{"compound": "GaN in the flat-layer P6_3/mmc-type hexagonal structure (planarity imposed), 33.3% of cation sites occupied by In", "system": "on a wurtzite-phase (0001) template at -1% epitaxial strain, single quasirandom Ga₃₂In₁₆N₄₈ supercell", "method": "HSE06 on r2SCAN+rVV10 geometries", "remark": "not checked against measurements", "ΔE_v (E_v minus that of the wurtzite film, anion-referenced) [eV]": -0.26, "CBM relative to the wurtzite film's CBM (anion-aligned) [eV]": 0.08}
{"compound": "the aqueous oxidation of the Si-Ge bond of SiH2(OH)-Ge(SiH3)3 (a cluster model of SiGe) by peracetic acid", "system": "3 further explicit waters, etchant at 1 mol/L, multistep oxidation", "method": "ωB97M-V/C-PCM//B3LYP-D4", "remark": "this method missed its lab check; the change with temperature is unreliable; ωB97M-V's barriers for Ge and SiGe are far above those from measured etch rates", "log10 of the Eyring rate constant per bond (s⁻¹) at 80 °C and 1 M etchant": -1.5}
{"compound": "c-Si", "system": "complex formed by carbon on a lattice site and a silicon vacancy, charge +1, spin 1/2, about C3v symmetry, nucleus: Si with 4 Si at 2.35 to 2.36 Å, 4.06 Å from the atom with the most spin, mean of 3 alike", "method": "hybrid DFT (HSE06)", "remark": "sensitive to the k-mesh", "local spin population from Voronoi analysis [electrons]": 0.000, "d-orbital spin population in the atom's PAW sphere [electrons]": 0.001}
{"compound": "RuSi", "space_group": "Pm-3m", "system": "free-standing 1.9 nm thick (100) film, 13 atomic layers, both faces Si-terminated", "method": "DFT (r2SCAN)", "relaxed interlayer spacing d_1,2 (layers numbered from the top) [angstrom]": 1.553, "relaxed interlayer spacing d_2,3 (layers numbered from the top) [angstrom]": 1.390, "relaxed interlayer spacing d_3,4 (layers numbered from the top) [angstrom]": 1.512}
{"compound": "non-crystalline In–Ga–Zn oxide with [In]:[Ga]:[Zn] = 1:3:6", "system": "Zn atom (bonded to 4 O; 3.07 Å from the defect) at interstitial H (charge +1; as a hydroxyl; nearest metals Zn at 2.4 Å, Zn at 2.5 Å, Zn at 2.7 Å, Ga at 2.9 Å and In at 2.9 Å)", "method": "HSE06 on r2SCAN geometries", "remark": "such values missed their lab check; a learned potential made the glass", "zinc-67 quadrupolar coupling C_Q [MHz]": 26.2}
{"compound": "monoclinic Pt₆Si₅", "space_group": "No. 11", "method": "r2SCAN+rVV10//rev-vdW-DF2", "heat of formation at 298 K from harmonic phonons [eV per atom]": -0.704}
{"compound": "hexagonal AlN", "space_group": "No. 186", "system": "Sc solute atom at an Al lattice site near the I1 SF on (0001), in the q = 0 charge state", "method": "DFT (r2SCAN)", "remark": "not checked against measurements", "segregation energy at the site closest to the fault plane (negative = bound) [eV]": -0.039, "change in fault energy per 1% of sites, estimated for a dilute random solid solution [mJ/m²]": 3.6}
{"compound": "CH₃CHCH₂(a) → CH₃CHCH(a) + H(a) on NiAl(110)-Al/Ni", "method": "RPBE//rev-vdW-DF2", "remark": "not checked against measurements", "energy of reaction with all species adsorbed separately [eV]": 0.31}
{"compound": "Al(CH₃)I₂* → AlI₂* + CH₃* on Cu(111)", "method": "r2SCAN+rVV10//rev-vdW-DF2", "remark": "the same calculation in rev-vdW-DF2 missed its lab check", "transition-state energy relative to the adsorbed reactant [eV]": 1.33, "transition-state level on the energy profile, with the gas-phase reactant as zero [eV]": -1.43}
{"compound": "[Ni(C₂HO₄)(H₂O)₅]⁺ in aqueous solution", "system": "octahedral, triplet, ligand bound by 1 carboxyl O, protonated at carboxyl O; ligand, in any protonation state: oxalate", "method": "ωB97M-V/SMD//B3LYP-D4 with 12 explicit outer waters", "summed IAO partial charge of the outer waters [e]": 0.34}
{"compound": "hexagonal Ru", "space_group": "No. 194", "system": "hop of a single Ta impurity into an adjacent Ru vacancy, jump distance 2.7 Å, fractional displacement (1, 1, 0)", "method": "DFT (r2SCAN)", "remark": "not checked against measurements", "forward hop barrier [eV]": 1.64}
{"compound": "monoclinic (P21/c) HfO2 with Ce on 12.5% of the cation sites, with the dopants filling adjacent cation planes in turn, normal to the polar phase's c axis", "system": "stress-free, Hf28Ce4O64 cell", "method": "DFT (PBEsol)", "average clamped static dielectric constant": 20.1, "ε_min^S (static, smallest principal value)": 17.0, "median principal value of the static relative permittivity tensor, constant strain": 20.7, "highest principal component of the static clamped-strain permittivity": 22.7}